Task: estimate the transition-state theory on r2SCAN+rVV10 result for an isolated Pt adatom at the B-type step (triangular microfacet) on Mg(0001) (remark: this method missed its lab check on barriers; the adatom is metastable, as it's lower once it enters or rearranges the surface).
Answer: per-path rate constant for hopping along the foot of the step at 25 °C 22000 s⁻¹, per-path rate constant for hopping along the foot of the step at 100 °C 870000 s⁻¹, per-path rate constant for hopping along the foot of the step at 250 °C 5.8e+07 s⁻¹ and per-path rate constant for hopping along the foot of the step at 400 °C 5.9e+08 s⁻¹

Task: estimate the r2SCAN ΔSCF on r2SCAN+rVV10 geometries result for a C atom (bonded to 2 H, O and C) of intact adsorbed EtOH on AlN(0001) with 3/4 ML of F (1 ML = one per top-layer Al atom) (at a coverage of 1.00/nm²) (remark: not checked against measurements; the slab has an unscreened polarization field; a bond of the surface opens).
Answer: ΔBE C 1s vs. C bonded to 2 H, O and C in EtOH(g) 0.29 eV, initial-state part of the C 1s shift (relative to C bonded to 2 H, O and C in gaseous EtOH) 1.44 eV and final-state (screening) part of the C 1s shift (relative to C bonded to 2 H, O and C in gaseous EtOH) -1.15 eV

Task: estimate the ωB97M-V/SMD//B3LYP-D4 result for the aqueous cleavage of the Si-O bond of Si(OH)2-O in the ring Si(OH)2O(SiH2O)4 (a cluster model of SiO2) by HF with H3PO4 (associative reaction path, 1 M etchant as a preformed complex, 3 added explicit waters) (remark: this method missed its lab check).
Answer: electronic energy change on forming the reactant complex from the isolated reactants -53.9 kJ mol⁻¹, electronic energy of TS1 (Si–F bond formation and H transfer) relative to the separated reactants -21.7 kJ mol⁻¹, ΔE_elec of the first intermediate (adduct) vs. separated reactants -43.4 kJ mol⁻¹, electronic energy of TS2 (H transfer) relative to the separated reactants -41.1 kJ mol⁻¹, ΔE_elec of INT2 (adduct) vs. separated reactants -47.1 kJ mol⁻¹ and ΔE(TS3, Si–O cleavage) relative to isolated reactants -40.9 kJ mol⁻¹

Task: estimate the r2SCAN+rVV10 result for HfSSe over HfSe₂ (S, Hf and Se planes from the bottom up) under AbC AbC-to-AbC BcA sliding (stacking listed bottom to top, anions in uppercase, layers strained to a common in-plane lattice constant) (remark: not checked against measurements).
Answer: interlayer binding energy (AbC AbC stacking) 17.28 meV/Å^2, interlayer sliding barrier out of the AbC AbC stacking 26.00 meV per unit cell, area-normalised sliding barrier from the AbC AbC stacking 2.174 meV/Å^2, sliding barrier out of AbC BcA stacking 4.64 meV per unit cell and τ_max for interlayer sliding out of AbC AbC stacking 420 MPa

Task: estimate the DD-PBE0 on HSE06 geometries result for an O–Ge defect pair (Oᵢ–Ge_La) in hexagonal La₂O₃ (P3̄m1, #164) (charge 0, spin 1/2, about C1 symmetry, nucleus: O with 4 La at 2.31 to 2.62 Å, part of the defect, 5.65 Å from the atom with the most spin) (remark: this charge is never the stable one).
Answer: isotropic hyperfine parameter a for ¹⁷O 0.01 MHz, ¹⁷O dipolar hyperfine coupling T (A∥ = a_iso + 2T) -0.06 MHz, ¹⁷O quadrupole coupling constant -1.50 MHz and Voronoi spin population of the atom 0.000 electrons

Task: estimate the HSE06 ΔSCF on r2SCAN+rVV10 geometries result for an F atom (bonded to Xe) of intact adsorbed XeF2 on clean monoclinic ZrO₂(1̄11) surface (at a coverage of 0.75/nm²) (remark: its lab check passed, but had no case like this; at best metastable, as a reacted form is lower; less sure, as electrons probably drifted into a level that the hole pulls down).
Answer: F 1s binding energy (referenced to the vacuum level of the adsorbate-free surface, calibrated to one measured line) 690.47 eV

Task: estimate the r2SCAN+rVV10 result for Ta at the coincidence interface of Mo(110) with two sheets of graphene (one solute atom per 1.12 nm², matched at 16:22 surface cells, rotated by 6.2°, graphene strained by -0.1% and -2.6%) (remark: not checked against measurements; an idealized interface, with no sites tried inside the graphene).
Answer: free-surface segregation energy from a substitutional site in bulk Mo (negative if bound) (solute on the graphene fracture surface) 7.17 eV

Task: estimate the RPBE-D3//r2SCAN+rVV10 result for MeOH adsorbed on bare tetragonal SrTiO3(001), TiO2-ended (coverage 0.83 per nm², intact) (remark: the real surface's reconstruction is left out).
Answer: ΔE_ads (negative means binding) -0.90 eV

Task: estimate the r2SCAN+rVV10 result for the band of the Si-O stretch of OH bonded to Si (mixed with the motion of the slab's own bonds; the lower in wavenumber of 2 such; 4 modes per cell) at the reacting site before the step O-H* + SiMe3(NEt2) → O-SiMe2(NEt2)* + CH4 on amorphous SiO₂ surface model (OH coverage = 4.1 nm⁻²) (computational cell 1.5 nm² in area) (remark: not checked against measurements; one small patch, and a learned potential made the glass).
Answer: surface-normal component of the infrared intensity per cell 270 km/mol

Q: What does r2SCAN+rVV10 give for the band of the antisymmetric deformation of CH3 bonded to Si (mixed with the umbrella of CH3 bonded to N; the higher in wavenumber of 2 such; 3 modes per cell) at the reacting site after the step SiMe3* → SiMe2* + Me* (earlier: SiMe3(NMe2) dissociates at its bond to NMe2) on bare Ru(0001) (1.0 nm² cell) (remark: not checked against measurements; the product may have lower forms)?
A: The surface-normal component of the infrared intensity per cell is 0.4 km/mol.

Q: What does G0W0@r2SCAN + r2SCAN relaxation energies give for Ba on the Te site in α-TeO₂ (remark: the host's gap may be too narrow; the carriers probably lie mostly on the host's atoms; not converged with the cell's size; not checked against measurements)?
A: The charge-state transition level (0/2-) referenced to the VBM is 1.50 eV.

Task: estimate the RPBE+D4 result for Ru substituting for Co at the coincidence interface of Si-terminated CoSi2(111) with two sheets of graphene (one solute atom per 1.10 nm², matched at 3:7 surface cells, rotated by 10.9°, graphene strained by 0.1% and 0.1%) (remark: not checked against measurements; an idealized interface, with no sites tried inside the graphene).
Answer: solute segregation energy to the energetically preferred site from a substitutional site in bulk CoSi₂ (negative if bound) -0.58 eV

Task: estimate the r2SCAN with half a core hole result for an O atom (neighbours Ga at 1.82 Å (which has 4 O), In at 2.10 Å (5 O), In at 2.17 Å (6 O)) in amorphous In-Ga-Zn-O (In:Ga:Zn = 2:1:1) (quenched structure 5, no defects, broadening of 1 eV, energy axis shifted so the ZnO peak matches experiment) (remark: such values missed their lab check; a learned potential made the glass).
Answer: O K-edge absorption onset at a cross section of 0.25 Mb 532.06 eV, O K-edge XAS centroid (528–548 eV) 538.50 eV, O K-edge XAS peak position (1st of 2 peaks) 534.4 eV and photon energy of O K-edge absorption peak 2 of 2 539.4 eV

Task: estimate the LAK on r2SCAN geometries result for an O atom (bonded to 2 In, 1 Ga and 1 Zn; to 2 In and 2 Ga without the defect; 2.80 Å from the defect) at an O vacancy with one H 2.3 Å away (charge -1; as H on metal; the missing O was bonded to 1 In and 2 Ga; the metals nearest to the vacant site are Ga at 1.5 Å, Zn at 1.6 Å, Zn at 2.3 Å, Ga at 2.5 Å and Ga at 3.0 Å) in amorphous InGaZnO4 (remark: such values missed their lab check; a learned potential made the glass; metals trap two of the electrons, and in HSE06 such forms are almost never as stable as charge +1).
Answer: ¹⁷O C_Q 3.63 MHz

Task: estimate the r2SCAN meta-GGA result for the (42-61) twin boundary in WC-type TaN (remark: not checked against measurements).
Answer: γGB 2.992 J/m^2 and excess volume per unit area 0.43 Å

Task: estimate the r2SCAN meta-GGA result for a vacancy–F defect pair (V_Zr–F_O) in ZrSiO₄ (I4₁/amd, #141) (defect charge of -3) (remark: such values missed their lab check; the frozen core may make Si's shifts 10 to 20% too large).
Answer: initial-state chemical shift of the silicon 2p binding energy for one atom 2.7 Å from the centre of the defect, referenced to the perfect lattice -0.08 eV, initial-state chemical shift of the silicon 2p binding energy for one atom 2.9 Å from the centre of the defect, referenced to the perfect lattice -1.29 eV and initial-state chemical shift of the silicon 2p binding energy for one atom 3.4 Å from the centre of the defect, referenced to the perfect lattice -1.15 eV

Q: What does r2SCAN on HSE06 geometries give for a substitutional Os atom in diamond (C) (charge +1, spin 1/2, about D2d symmetry, nucleus: C with 4 C at 1.54 to 1.56 Å, 2.97 Å from the atom with the most spin, mean of 4 alike) (remark: another electronic state than HSE06's; in a test radical the isotropic part was over 25% off the all-electron value)?
A: The isotropic HFCC for ¹³C is -2.15 MHz and the anisotropic ¹³C HFC A_aniso (A∥ = A_iso + 2A_aniso) is 0.55 MHz.

Task: estimate the B3LYP-D4/C-PCM result for the aqueous oxidation of the Si-Si bond of SiH3-SiH3 (a cluster model of silicon) by HO2⁻ (2 further explicit waters, etchant at 1 mol/L, multistep oxidation) (remark: this method missed its lab check).
Answer: free energy rise between the two structures that determine the ωB97M-V barrier (25 °C) 61.6 kJ mol⁻¹

Task: estimate the G0W0@ωB97X-D3(BJ)//ωB97X-D3(BJ) result for gaseous Mg(CF3)2 (name: bis(trifluoromethyl)magnesium).
Answer: EB of occupied level 1 (numbered from the HOMO, degenerate levels grouped) 11.0 eV

Task: estimate the RPBE on r2SCAN geometries result for Ag on the Nb site in NbAl₃ (I4/mmm, #139) (chemical potentials bounded by the elemental phases or spontaneous vacancy formation, competing compounds not considered) (remark: not checked against measurements).
Answer: solution energy of Ag under Nb-rich conditions, relative to bulk Ag 2.38 eV and solution energy of Ag under Al-rich conditions, relative to bulk Ag 0.71 eV

Q: What does G0W0@ωB97X-D3(BJ)//ωB97X-D3(BJ) give for gaseous SeOCl2 (name: dichlorooxoselenium)?
A: The EB of occupied level 7 (numbered from the HOMO, degenerate levels grouped) is 15.1 eV, the EB of occupied level 8 (numbered from the HOMO, degenerate levels grouped) is 15.7 eV and the EB of occupied level 9 (numbered from the HOMO, degenerate levels grouped) is 16.0 eV.

Task: estimate the LAK on r2SCAN geometries result for an O atom (bonded to 3 Ga; 2.86 Å from the defect) at an O vacancy with one H 3.0 Å away (charge -1; as H on metal; the missing O was bonded to 3 Ga; the metals nearest to the vacant site are Ga at 1.4 Å, Ga at 1.7 Å, Ga at 2.2 Å, Ga at 3.5 Å and Ga at 3.5 Å) in amorphous In-Ga oxide (In:Ga = 1:5) (remark: such values missed their lab check; a learned potential made the glass; metals trap two of the electrons, and in HSE06 such forms are almost never as stable as charge +1; includes a lasting rearrangement of the glass).
Answer: ¹⁷O C_Q 4.58 MHz

Q: What does transition-state theory on PBEsol with r2SCAN+rVV10's prefactor give for a single In adatom on a bare wurtzite ZnO (101̄0) slab (remark: the same calculation in r2SCAN+rVV10 missed its lab check on barriers)?
A: The hop frequency per pathway in the easiest direction at 25 °C is 3.7e+06 s⁻¹, the hop frequency per pathway in the easiest direction at 100 °C is 4.9e+07 s⁻¹, the hop frequency per pathway in the easiest direction at 250 °C is 9.5e+08 s⁻¹ and the hop frequency per pathway in the easiest direction at 400 °C is 4.9e+09 s⁻¹.

Task: estimate the PBEsol on rescaled r2SCAN geometries result for an interstitial O atom in W₂C (P3̄1m, #162) (in 1 bar H₂O + 1 bar H₂, provided no compound precipitates) (remark: not checked against measurements).
Answer: log10 of the oxygen solubility (atoms per host atom) at 100 °C -31.6, log10 of the oxygen solubility (atoms per host atom) at 400 °C -18.6 and log10 of the oxygen solubility (atoms per host atom) at 800 °C -12.4